First-principles data

r2SCAN+rVV10 run on Tl2ZnBr3Cl in P21/m finished: number of electrons in occupied 6s states per Tl atom = 2.0, thallium 6s band centre (filled states only, valence band top at zero) = -3.40 eV, number of electrons in occupied 6p states per Tl atom = 0.8, number of electrons in occupied 3d states per Zn atom = 10, zinc 3d band centre (filled states only, valence band top at zero) = -5.74 eV, number of electrons in occupied 4p states per Br atom = 5.5
r2SCAN run on BaI2·2H2O in C2/c finished: number of electrons in occupied 5p states per Ba atom = 6.0, barium 5p band centre (filled states only, valence band top at zero) = -12.13 eV, number of electrons in occupied 2p states per O atom = 5.0, oxygen 2p band centre (filled states only, valence band top at zero) = -5.46 eV, number of electrons in occupied 1s states per H atom = 0.4, hydrogen 1s band centre (filled states only, valence band top at zero) = -8.09 eV